Task: estimate the hybrid DFT (HSE06) result for the neutral V$_{\mathrm{O}}$ defect in tetragonal GdSnO (P4/nmm) (24-atom cell) (remark: doubtful).
Answer: density of states N(E) averaged over approximately E$_F$ ± 0.4 eV 0.199 states/eV per atom and total magnetization of the cell 57.15 Bohr magnetons

Q: What does MEAM (force field) give for trigonal MnFe$_2$Ni (P3m1)?
A: The volume is 11.7 A^3/atom.